Simulation summary

When the lithium calcium oxide Li4Ca3O5 (space group R-3m, #166) is calculated with r²SCAN, the net magnetization is 0.00 μ_B/atom.
When TiS2 (space group P-3m1) is calculated with GGA-PBE, the net magnetization is 0.00 μ_B/atom.
When NdPt2Sn intermetallic (space group P63/mmc, #194) is calculated with DFT-LDA (remark: 4f moments left out), the net magnetization is 0.00 μ_B/atom.
When the cesium yttrium telluride CsY3Te4 (space group R-3m, #166) is calculated with GGA-PBE, the net magnetization is 0.00 μ_B/atom.
When La2Ru2Ag intermetallic (space group I4/mmm, #139) is calculated with GGA-PBE, the net magnetization is 0.00 μ_B/atom.
We ran r²SCAN on the sodium copper hydride NaCuH2 (space group I-42d, #122) and found that its net magnetization is 0.00 μ_B/atom.
We ran r²SCAN on the thallium platinum fluoride Tl2PtF6 (space group P-3m1, #164) and found that its net magnetization is 0.00 μ_B/atom.
When Sr2Sn (space group Pnma) is calculated with r²SCAN, the net magnetization is 0.00 μ_B/atom.
When Lu4Pd3 (space group I-43d) is calculated with r²SCAN, the net magnetization is 0.00 μ_B/atom.
We ran r²SCAN on rutile titania and found that its net magnetization is 0.00 μ_B/atom.
When CsAu(IO3)4 (space group P-1) is calculated with r²SCAN, the net magnetization is 0.00 μ_B/atom.
We ran r²SCAN on VCrSi4 (space group P6422) and found that its net magnetization is 0.17 μ_B/atom.
We ran r2SCAN+U on K2NiF4-type Sr2FeO4 (remark: the magnetic order is undecided) and found that its net magnetization is 0.57 μ_B/atom.
We ran r²SCAN on Ni2GaBi2 intermetallic (space group P-3m1, #164) and found that its net magnetization is 0.00 μ_B/atom.
When the gallium rhodium chloride GaRhCl6 (space group Fdd2, #43) is calculated with r²SCAN, the net magnetization is 0.00 μ_B/atom.
When the strontium zirconium titanium oxide Sr5ZrTi4O15 (space group R-3m, #166) is calculated with r2SCAN+rVV10, the net magnetization is 0.00 μ_B/atom.